Simulation summary

According to rMS-RPBEl, CeRhNiSnSb (space group P4/nmm) (remark: doubtful: it includes the strain energy of another functional's geometry) has a formation energy of -0.7 eV/atom.

At the r²SCAN level, Rh5Pt4 (space group I4/mmm, tetragonal) (+1.5% [110] uniaxial strain, lateral dimensions fixed) shows a calculated band gap of 0.0 eV.

According to GGA-PBEsol, Np2Ni2In (space group P4/mbm) (+3.6% uniaxial strain along [110], other dimensions held) (remark: not the ground state) has a density of states within about 0.2 eV of the Fermi level of 3.265 states/eV per atom, a spin polarisation near the Fermi level of 79.36 %, a largest spin moment on one atom of 3.259 μB and a uniaxial stress, positive in tension of 4.428 GPa.

According to r2SCAN+D3(BJ), Ca7Bi3O2 (space group I4/mmm, tetragonal) (+2.4% equibiaxial strain in (001)) (remark: doubtful) has an energy relative to the unstrained cell of 6.247 meV/atom.

At the PBEsol+SOC level, CoPtBr6 (space group C2/m, monoclinic) (FM ordering) shows a largest spin moment on one atom of 2.371 μB and a largest orbital moment on one atom, in size of 0.246 μB.

According to rMS-RPBEl, Ta2Mn3Al (space group P4/mmm) (-3.6% biaxial strain in the (110) plane, other dimensions held) has a density of states within about 0.2 eV of the Fermi level of 0.597 states/eV per atom, a spin polarisation near the Fermi level of -66.27 %, a largest spin moment on one atom of 0.904 μB, an energy relative to the unstrained cell of 65.85 meV/atom and a mean in-plane stress, positive in tension of -21.61 GPa.

According to GGA-PBEsol, LaPdCuZn (space group R3m) has a formation energy of -0.5 eV/atom.

According to HSE06+D3, C6H10S2 (space group P2_1/c, monoclinic) (-1.5% equibiaxial strain in (001)) has a volume of 11 Å³/atom.